Simulation summary

r²SCAN gives ScRh4Zn3 (#166) a Rh–Zn nearest-neighbor distance of 2.56 Å and a Sc–Rh nearest-neighbor distance of 2.65 Å. r²SCAN gives MgCu2In (#194) a closest Cu–Cu contact distance of 2.51 Å, a Cu–In nearest-neighbor distance of 2.63 Å and a Mg–Cu nearest-neighbor distance of 2.73 Å. r²SCAN gives Ba5Rh2O9 (P321) a Rh–O nearest-neighbor distance of 1.98 Å and a Ba–O nearest-neighbor distance of 2.58 Å. r²SCAN gives Pd5Ag2Te (#107) a Pd–Te nearest-neighbor distance of 2.52 Å and a Pd–Ag nearest-neighbor distance of 2.80 Å. r²SCAN predicts that Ra2NpO2(PO4)2 (#12) has a P–O nearest-neighbor distance of 1.51 Å, a Np–O nearest-neighbor distance of 1.77 Å and a Ra–O nearest-neighbor distance of 2.72 Å. r²SCAN predicts that CaMn2Bi2 (P21/m) has a Mn–Bi nearest-neighbor distance of 2.77 Å and a Ca–Bi nearest-neighbor distance of 3.23 Å. r²SCAN gives FeCu (Cmme) a closest Cu–Cu contact distance of 2.48 Å and a closest Fe–Fe contact distance of 2.48 Å. r²SCAN predicts that TiPtZn (P-62m) has a Pt–Zn nearest-neighbor distance of 2.61 Å and a Ti–Pt nearest-neighbor distance of 2.74 Å. r2SCAN+rVV10 gives K5CuO2S (#123) a Cu–O nearest-neighbor distance of 1.78 Å, a K–O nearest-neighbor distance of 2.57 Å and a K–S nearest-neighbor distance of 3.38 Å. r²SCAN predicts that Cs2ZnSiO4 (#36) has a Si–O nearest-neighbor distance of 1.63 Å, a Zn–O nearest-neighbor distance of 1.92 Å and a Cs–O nearest-neighbor distance of 2.99 Å. r²SCAN gives Rb3Nd2SmO6 (#12) a Sm–O nearest-neighbor distance of 2.38 Å, a Nd–O nearest-neighbor distance of 2.42 Å and a Rb–O nearest-neighbor distance of 2.94 Å. r2SCAN+rVV10 predicts that BaCaI4 (#10) has a Ca–I nearest-neighbor distance of 3.15 Å and a Ba–I nearest-neighbor distance of 3.42 Å. r²SCAN predicts that ZnP3 (#59) has a closest P–P contact distance of 2.20 Å and a Zn–P nearest-neighbor distance of 2.38 Å. r²SCAN gives Ti2NbC3 (Pnma) a Ti–C nearest-neighbor distance of 2.15 Å and a Nb–C nearest-neighbor distance of 2.18 Å. r2SCAN+rVV10 predicts that C6H8AgBrN2 (#14) has a N–H nearest-neighbor distance of 1.02 Å, a C–H nearest-neighbor distance of 1.08 Å, a C–N nearest-neighbor distance of 1.34 Å, a closest C–C contact distance of 1.38 Å, an Ag–N nearest-neighbor distance of 2.27 Å and a H–Br nearest-neighbor distance of 2.44 Å. r2SCAN+U predicts that RbKMnF6 (#216) has a Mn–F nearest-neighbor distance of 1.81 Å, a K–F nearest-neighbor distance of 2.95 Å and a Rb–F nearest-neighbor distance of 2.95 Å.